Simulation summary

1. gas-phase electron-impact dissociative ionization WCl₄(NH₂) + e⁻ → NH₂⁺ + WCl₄ + 2e⁻: r2SCAN-D4//ωB97X-D3(BJ) (remark: not checked against measurements) thermochemical threshold at 0 K 14.19 eV
2. HCHO on Si(100)-(2×1) with each dimer atom capped by a single H, coverage 0.85 per nm², reacted: CH3O (with H from the surface, on Si): rev-vdW-DF2//r2SCAN+rVV10 (remark: not checked against measurements; other products may be lower) reactive adsorption energy relative to the gas-phase molecule (negative = exothermic) -1.91 eV
3. single gas-phase pair of neutral B and O atoms, lowest electronic state found, relative to the separated-atom limit: scalar-relativistic CCSD(T) (remark: not checked against measurements) E_int at R = 0.05 Å 8368.6 eV, E_int at R = 0.07 Å 5372.9 eV, E_int at R = 0.1 Å 3243.8 eV, E_int at R = 0.125 Å 2299.8 eV, E_int at R = 0.15 Å 1696.3 eV, E_int at R = 0.2 Å 995.4 eV
4. amorphous organosilicate dielectric (SiCOH) with a CH₂ bridge fraction of 0.25 (model composition Si₃₂C₁₆O₄₈H₃₂), one Ne atom, at the bottleneck of one simulation cell, in a ring of 9 Si, 3 C and 6 O atoms, centered 1 Å from the nearest atom of the unperturbed glass, shortest contact Ne–H 2.08 Å: PBE0-D3(BJ) on r2SCAN+rVV10 geometries (remark: not checked against measurements; the glass is a bond-switching model) overall permeation barrier along the optimal minimum-energy path (MEP) through the glass, referenced to the isolated gas species 0.56 eV, E_a for diffusion (highest transition state on the easiest route through the glass vs. the most stable site) 0.64 eV
5. gaseous LiBr⁻, doublet, anion of: lithium bromide: ωB97X-D3(BJ) Li–Br separation 2.293 angstrom
6. O2 Si1 (P3₁21, no. 152), α-quartz phase, strained along the (0001) normal, zero transverse strain: HSE06 on r2SCAN geometries (remark: not checked against measurements; another distortion may set in much earlier) uniaxial-strain theoretical strength σ_th (estimated at the strain of the r²SCAN stress peak) 63.8 GPa
7. perovskite LaAlO3, (001) film at -3% biaxial strain, space group I4/mcm, pseudocubic axes a ≤ b, single domain at 0 K and fixed strain: DFT (LDA) (remark: not checked against measurements) large-signal ε_r (E ⊥ film plane, ±1 MV/cm) 28.1, out-of-plane polarization change ΔP_⊥ under an applied field of 1 MV/cm 2.40 μC cm⁻², dielectric energy storage density under a field of 1 MV/cm perpendicular to the film 1.20 J/cm³
8. o-HfO₂ (Pca2₁, no. 29), complex formed by nitrogen substituting for oxygen and fluorine substituting for oxygen, ground-state configuration in each charge state: DFT-HSE06 (remark: not checked against measurements) change in charged-state formation energy at E_F = VBM, q = -2, hydrostatic ΔV/V = -1.5% 165 meV, change in charged-state formation energy at E_F = VBM, q = -2, hydrostatic ΔV/V = +1.5% -163 meV, change in defect formation energy at -2% biaxial strain in the (001) plane for charge state -2, with the Fermi level at the VBM -5 meV, change in defect formation energy at +2% biaxial strain in the (001) plane for charge state -2, with the Fermi level at the VBM -136 meV, formation energy relative to the unstrained crystal at -1% strain under [100] uniaxial stress, charge -2, Fermi energy at the valence band edge -15 meV, formation energy relative to the unstrained crystal at +1% strain under [100] uniaxial stress, charge -2, Fermi energy at the valence band edge 4 meV